InGaZnO₄ (amorphous, low density, 4.75 g/cm³), O atom (bonded to 1 In, 2 Ga and 1 Zn; 3.12 Å from the defect) at an O vacancy holding one H (charge +1; as H on metal; the missing O was bonded to 1 In, 1 Ga and 2 Zn; nearest metals Zn at 1.7 Å, Zn at 1.9 Å, Ga at 2.2 Å, In at 2.5 Å and Zn at 3.1 Å)
functional: r2SCAN meta-GGA
remark: not checked against measurements; a learned potential made the glass; without the cell's charged background, about 0.2 eV higher per unit of positive charge; with the core hole its sign may differ
initial-state contribution to the O 1s binding energy shift from the average over O atoms in the defect-free film: 0.38 eV
initial-state contribution to the O 1s binding energy shift, referenced to the same atom with no defect present: 0.08 eV